Relaxed structures from a DFT study of the gas-phase protolysis Ta(OH)I4 + H2O → Ta(OH)2I3 + HI

They can include metastable forms and fragments. Learned potentials proposed many of the starting structures.

A free molecule (1 H, 4 I, 1 O and 1 Ta atoms, singlet), relaxed in ωB97X-D3(BJ):
7
pbc="F F F"
Ta -0.107 0.009 -0.274
I -1.716 -0.722 1.717
I 0.121 2.488 -1.042
I -2.207 -0.399 -1.865
I 1.351 -1.686 -1.615
O 1.163 0.191 1.074
H 1.395 0.12 2.004

The reactants' complex (3 H, 4 I, 2 O and 1 Ta atoms, singlet), relaxed in ωB97X-D3(BJ):
10
pbc="F F F"
Ta 0.319 0.33 0.142
I -1.489 -0.485 2.002
I -1.592 1.933 -0.877
I 1.733 -1.899 0.672
I 1.83 0.778 -2.003
O 1.138 1.497 1.27
H 1.408 2.034 2.015
O -0.818 -1.18 -1.165
H -0.778 -2.075 -0.792
H -1.751 -0.933 -1.263
